Computed values

r2SCAN meta-GGA predicts that Cs2SrNpO6 in Fm-3m has a colour CIELAB (L*) of 48, a colour CIELAB (a*) of -1, a colour CIELAB (b*) of -11 and a colour CIELAB (C*) of 11.

r2SCAN meta-GGA predicts that Ag$_{2}$Mg$_{2}$Y in P$\bar{3}$m1 has a colour CIELAB (L*) of 79, a colour CIELAB (a*) of 1, a colour CIELAB (b*) of 4 and a colour CIELAB (C*) of 5.

r2SCAN meta-GGA predicts that PdPt5Zn2 in Pbam has a colour CIELAB (L*) of 85, a colour CIELAB (a*) of -4, a colour CIELAB (b*) of 5 and a colour CIELAB (C*) of 7.

r2SCAN meta-GGA gives Cu$_{3}$Pd$_{4}$Pt in Pmma a colour CIELAB (L*) of 84, a colour CIELAB (a*) of 0.00, a colour CIELAB (b*) of 3 and a colour CIELAB (C*) of 3.

r2SCAN meta-GGA gives AuC$_{2}$SY$_{4}$ in P$\bar{6}$m2 a colour CIELAB (L*) of 73, a colour CIELAB (a*) of -6, a colour CIELAB (b*) of -3 and a colour CIELAB (C*) of 6.

r²SCAN+rVV10 predicts that Bi$_{5}$In$_{4}$Mg$_{3}$ in C2/m has a colour CIELAB (L*) of 85, a colour CIELAB (a*) of -1, a colour CIELAB (b*) of -1 and a colour CIELAB (C*) of 1.

r2SCAN meta-GGA gives FeGeTi in I4/mmm a colour CIELAB (L*) of 77, a colour CIELAB (a*) of -1, a colour CIELAB (b*) of 4 and a colour CIELAB (C*) of 4.

r2SCAN meta-GGA predicts that Al$_{6}$Cu$_{3}$Sr$_{2}$ in P$\bar{6}$2m has a colour CIELAB (L*) of 80, a colour CIELAB (a*) of 1, a colour CIELAB (b*) of 2 and a colour CIELAB (C*) of 2.

r2SCAN meta-GGA gives Au$_{2}$GePd$_{8}$ in C2/m a colour CIELAB (L*) of 83, a colour CIELAB (a*) of 0.00, a colour CIELAB (b*) of 5 and a colour CIELAB (C*) of 5.

r2SCAN meta-GGA gives C$_{3}$Ca$_{4}$N$_{2}$Ni$_{3}$ in C2/m a colour CIELAB (L*) of 67, a colour CIELAB (a*) of 5, a colour CIELAB (b*) of 2 and a colour CIELAB (C*) of 5.

r2SCAN meta-GGA predicts that Al$_{3}$Cu$_{2}$Ti in Cmmm has a colour CIELAB (L*) of 76, a colour CIELAB (a*) of 1, a colour CIELAB (b*) of -2 and a colour CIELAB (C*) of 2.

r2SCAN meta-GGA predicts that HOU in F$\bar{4}$3m has a colour CIELAB (L*) of 58, a colour CIELAB (a*) of -15, a colour CIELAB (b*) of 11 and a colour CIELAB (C*) of 19.

r2SCAN meta-GGA predicts that MnPd$_{5}$Sb in P4/mmm has a colour CIELAB (L*) of 82, a colour CIELAB (a*) of 1, a colour CIELAB (b*) of 3 and a colour CIELAB (C*) of 3.

r²SCAN+rVV10 gives Hf4SiTe5 in C2/m a colour CIELAB (L*) of 71, a colour CIELAB (a*) of 0.00, a colour CIELAB (b*) of 9 and a colour CIELAB (C*) of 9.

r²SCAN+rVV10 gives As$_{3}$Eu$_{3}$OTa in Pnma a colour CIELAB (L*) of 62, a colour CIELAB (a*) of 0.00, a colour CIELAB (b*) of -2 and a colour CIELAB (C*) of 2.

r2SCAN meta-GGA gives Al$_{3}$NZr$_{5}$ in P6$_{3}$/mcm a colour CIELAB (L*) of 77, a colour CIELAB (a*) of 1, a colour CIELAB (b*) of 3 and a colour CIELAB (C*) of 3.

r2SCAN meta-GGA predicts that BaInPdSi$_{2}$ in I4mm has a colour CIELAB (L*) of 76, a colour CIELAB (a*) of 0.00, a colour CIELAB (b*) of 4 and a colour CIELAB (C*) of 4.

r2SCAN meta-GGA predicts that CoNiZnAl in F-43m has a colour CIELAB (L*) of 79, a colour CIELAB (a*) of 2, a colour CIELAB (b*) of 11 and a colour CIELAB (C*) of 11.

r2SCAN meta-GGA gives Hf$_{2}$VZn in P4/mmm a colour CIELAB (L*) of 76, a colour CIELAB (a*) of 2, a colour CIELAB (b*) of 2 and a colour CIELAB (C*) of 3.

r2SCAN meta-GGA predicts that ordered Sr$_{0.5}$Ca$_{2.5}$Zn$_{2}$ in P4/mmm has a colour CIELAB (L*) of 81, a colour CIELAB (a*) of 1, a colour CIELAB (b*) of 5 and a colour CIELAB (C*) of 5.

r2SCAN meta-GGA gives full-Heusler MnRh$_{2}$Ti a colour CIELAB (L*) of 79, a colour CIELAB (a*) of -4, a colour CIELAB (b*) of -1 and a colour CIELAB (C*) of 4.

r2SCAN meta-GGA predicts that CaCo$_{4}$P$_{4}$Zr in P4/mmm has a colour CIELAB (L*) of 73, a colour CIELAB (a*) of 2, a colour CIELAB (b*) of 0.00 and a colour CIELAB (C*) of 2.

r2SCAN meta-GGA predicts that LaNb$_{6}$Sn$_{6}$ in P6/mmm has a colour CIELAB (L*) of 75, a colour CIELAB (a*) of 3, a colour CIELAB (b*) of 1 and a colour CIELAB (C*) of 3.

r2SCAN meta-GGA gives Fe$_{3}$MnTa$_{2}$ in R$\bar{3}$m a colour CIELAB (L*) of 82, a colour CIELAB (a*) of -1, a colour CIELAB (b*) of 4 and a colour CIELAB (C*) of 4.

r2SCAN meta-GGA predicts that Ti3Nb2Pt in Cmmm has a colour CIELAB (L*) of 82, a colour CIELAB (a*) of -1, a colour CIELAB (b*) of 4 and a colour CIELAB (C*) of 4.

r2SCAN meta-GGA gives AuGa$_{5}$Sc in P4/mmm a colour CIELAB (L*) of 84, a colour CIELAB (a*) of 0.00, a colour CIELAB (b*) of 1 and a colour CIELAB (C*) of 1.

r2SCAN meta-GGA predicts that N$_{2}$TaTi$_{3}$ in Cmcm has a colour CIELAB (L*) of 77, a colour CIELAB (a*) of 0.00, a colour CIELAB (b*) of 2 and a colour CIELAB (C*) of 2.

r2SCAN meta-GGA predicts that AgCuPd$_{2}$Sc$_{4}$ in R$\bar{3}$m has a colour CIELAB (L*) of 68, a colour CIELAB (a*) of 13, a colour CIELAB (b*) of 18 and a colour CIELAB (C*) of 23.

r2SCAN meta-GGA predicts that BiCoSc in F$\bar{4}$3m has a colour CIELAB (L*) of 71, a colour CIELAB (a*) of 1, a colour CIELAB (b*) of -2 and a colour CIELAB (C*) of 2.

r2SCAN meta-GGA gives IrTaZn in P$\bar{6}$2m a colour CIELAB (L*) of 77, a colour CIELAB (a*) of 1, a colour CIELAB (b*) of -5 and a colour CIELAB (C*) of 5.

r2SCAN meta-GGA gives AlAu$_{2}$LaSi in P4/nmm a colour CIELAB (L*) of 75, a colour CIELAB (a*) of -3, a colour CIELAB (b*) of -1 and a colour CIELAB (C*) of 3.

r2SCAN meta-GGA gives YPd4In2Ga in R-3m a colour CIELAB (L*) of 74, a colour CIELAB (a*) of -1, a colour CIELAB (b*) of 4 and a colour CIELAB (C*) of 4.